the gas-phase reaction In(NMe2)3 + HF → InF(NMe2)2 + HNMe2 was studied in CCSD(T)//PBE0-D3(BJ) (remark: not checked against measurements), where its enthalpy change of the reaction at 298 K equals -60.2 kJ mol⁻¹.
Within rev-vdW-DF2//r²SCAN+rVV10, the reaction Sn* + F* + Si(CH3)3(OCH3)(g) → Sn(OCH3)* + SiF(CH3)3(g) at a top Sn atom (originally bonded to 6 F) on SnF4 surface with (001) orientation (surface area of 1.65 nm² per cell) (remark: not checked against measurements) is found to have an energy of reaction for ligand uptake of -0.49 eV.
HI on Si(100)-(2×1) where every dimer carries one OH on one atom and one H on the other, the OH always on the same side of the row (coverage 0.85 per nm², reacted: split into I (on Si) and H (on Si), 1 I-H bond opened) was studied in rev-vdW-DF2//r²SCAN+rVV10 (remark: not checked against measurements; other products may be lower), where its reaction energy for chemisorption from the gas, with reaction at the surface (negative = exothermic) equals -0.54 eV.
Within r²SCAN ΔSCF on r²SCAN+rVV10 geometries, a C atom (in C6H16NSi; bonded to H, N and 2 C; one of 2 alike) of reacted SiH3(NiPr2) (split into C6H16NSi (on Mo) and H (on Mo)) on adsorbate-free Mo(110) (adsorption density 0.89 nm⁻²) (remark: not checked against measurements; other products may be lower) is found to have an initial-state part of the C 1s shift (relative to C bonded to H, N and 2 C in gaseous SiH3(NiPr2), after adding the adsorbate-free surface's work function) of 0.84 eV.
Within r²SCAN ΔSCF on r²SCAN+rVV10 geometries, a Si atom (bonded to 2 H and 2 Cl) of gaseous dichlorosilane (SiH2Cl2) (isolated gas-phase molecule) is found to have a Si 2p3/2 ionization potential (IP, relative to vacuum, aligned to one experimental line) of 108.85 eV, a silicon 2p3/2 core-electron binding energy shift (ΔCEBE) from Si bonded to 4 H in gaseous SiH4 of 1.75 eV, an initial-state Si 2p3/2 chemical shift referenced to Si bonded to 4 H atoms in the free SiH4 molecule of 2.07 eV and a Si 2p3/2 BE shift due to final-state effects, referenced to Si with 4 bonded H neighbors in SiH4 vapor of -0.32 eV.
monolayer BN on a polar monolayer of α-In2Se3-type In2Te3 (√3×√3 on 1×1 cells, rotated by 30°, the polar layer strained to fit, the polar layer's dipole away from BN, which lies on its sixfold side) was studied in HSE06-D3(BJ) on r²SCAN+rVV10 geometries (remark: not checked against measurements), where its electrostatic potential jump across the slab, top minus bottom vacuum equals -0.835 V.
Within transition-state theory on rev-vdW-DF2//r²SCAN+rVV10, the reaction [C4H10O3P]H* + HfCl4 → [C4H10O3P]HfCl3* + HCl at a full inhibitor layer of butylphosphonic acid (bound by BuPO3H2 + OH* → PC4H10O3* + H2O; 4.5 per nm²), less one molecule per cell, on monoclinic ZrO2(-111), hydroxylated (4.5 bridging OH per nm²) (A = 1.33 nm², P = 10 Pa) (remark: not checked against measurements; a chelated product may be lower; an unconfirmed saddle; the reference layer relaxed to a lower form; with estimated vibrations) is found to have a log10 of the net rate per site in s⁻¹ at 150 °C, ignoring competing reactions of -1.9, a log10 of the net rate per site in s⁻¹ at 250 °C, ignoring competing reactions of -1.6 and a log10 of the net rate per site in s⁻¹ at 350 °C, ignoring competing reactions of -1.4.
The reaction benzaldehyde → C7H5O* + H* (by C-H scission, with the H going to the surface's N) on bare TiN(100) (1.16 nm² cell, gas at 10 Pa) was studied in transition-state theory on r²SCAN+rVV10 (remark: this method missed its lab check on sticking probabilities; with estimated vibrations), where its log10 of the pre-exponential factor for the reaction from the adsorbed state in s⁻¹ at 250 °C equals 13.5 and its log10 of the first-order rate constant for reaction of the adsorbed species, in s⁻¹, at 250 °C equals -6.8.
Within r²SCAN molecular dynamics, one impact of a neutral 25 eV He atom on clean (100) surface of tungsten (normally incident, aimed 0.70 Å from a top-layer W atom and 1.64 Å from one 1.5 Å deep, substrate temperature 0 K, depths relative to the highest substrate atom, negative above it) (remark: one trajectory, not a mean) is found to have a projectile depth in the 0.4 fs snapshot of -3.42 Å, a projectile depth in the 2.2 fs snapshot of -2.77 Å, a projectile depth in the 4.1 fs snapshot of -2.12 Å, a projectile depth in the 6 fs snapshot of -1.47 Å, a projectile depth in the 8.1 fs snapshot of -0.84 Å and a projectile depth in the 8.6 fs snapshot of -0.75 Å.
Within DLPNO-CCSD(T)/CBS//B3LYP-D4 plus ωB97M-V/SMD solvation, the aqueous cleavage of the Si-O bond of Si(OH)3-OSiH3 (a cluster model of SiO2) by F⁻ (3 further explicit waters, etchant at 1 mol/L, associative path) (remark: this method missed its lab check) is found to have a Gibbs energy of activation at 25 °C taken as the largest increase from the reactants or any preceding minimum of 59.6 kJ mol⁻¹ and a per-bond log10 TST rate (rate in s⁻¹) for 1 M etchant at T = 25 °C of 2.3.
the reaction cyclo[CH2CH2CH2CHCHCH]* → chd* + H* on Ru(10-15) (chd: 1,3-cyclohexadiene) was studied in optB88-vdW//rev-vdW-DF2 (remark: not checked against measurements), where its reaction energy with each species adsorbed separately equals -0.39 eV.
Within DFT (PBEsol), Ruddlesden-Popper Sr4Ti3O10 ((001) film at +3% biaxial strain, space group Aea2, the ideal Ruddlesden-Popper cell's axes a ≤ b) (remark: not checked against measurements; the Ruddlesden-Popper cell can't hold tilts that may lower it) is found to have a polar displacement parallel to a averaged over titanium sites of 0.128 Å, an average polar shift of Ti in the b direction of 0.128 Å and a mean Ti polar displacement ⟨uc⟩ of 0.000 Å.